DFT results

When CoFeAu₂O₄ (P2/m) is calculated with r2SCAN+U, the ρ_calc is 10.14 g/cm3 and the formation energy with respect to competing phases is 28 meV atom⁻¹. When CrTiTaO6 (P42nm) is calculated with r2SCAN+U, the magnetic moment is 0.00 Bohr magnetons per atom. When Ba₃Nb₂O₇ (I4/mmm) is calculated with r²SCAN, the V/N is 15.1 Å^3/atom. When Na₂CaTa₂Nb₂O₈ (Pbcm) is calculated with r²SCAN, the ρ_calc is 7.24 g/cm3, the formation energy with respect to competing phases is 28 meV atom⁻¹ and the cohesive energy is 6.36 eV per atom. When the (132) Be₇SiN₆ surface (Pmm2) is calculated with r²SCAN, the surface energy is 2.05 J m-2. When HfTi₄N₅ (I4/m) is calculated with r²SCAN, the calculated Eg is 0.00 eV. When CdZn₂TeIBr₃ (Imm2) is calculated with r²SCAN, the enthalpy of formation is -0.83 eV per atom. When SnS (P2₁3) (temperature: 300, bands: hse06, carriers: holes, doping: 19) is calculated with derived from AMSET without the carriers' screening of phonons (r2SCAN's bands fitted to HSE06's, with spin-orbit coupling), and from the phonons' Boltzmann equation (r2SCAN+rVV10), the dimensionless figure of merit at 300 K, optimised over hole concentration, using the computed phonon thermal conductivity is 0.13. We ran r2SCAN+rVV10 on BiRhSe (P2₁3) (temperature: 300) and found that its r2SCAN BTE lattice thermal conductivity along c at 300 K is 12.07 W m-1 K-1. We ran r²SCAN on CaHgO₂ (R3̄m) and found that its calculated smallest direct gap is 3.33 eV. When 2H-MoTe2 (P63/mmc) is calculated with strained cells' levels (r2SCAN, without spin-orbit coupling), the conduction-band deformation potential is 1.8 eV. When ZnAlON (R3m) is calculated with HSE06, the n-type Fermi surface complexity factor Nv*K* from HSE06 is 1, the minimum eigenvalue of the electron effective mass tensor at the HSE06 level is 0.26 m_e, the HSE06 electron effective mass along the heaviest direction is 0.31 m_e, the assured electron complexity factor (HSE06) is 1, the assured HSE06 electron DOS effective mass is 0.29 m_e and the min[E_CB2(k) − E_CB1(k)] for k near the CBM (HSE06, up to 5 eV) is 4.89 eV.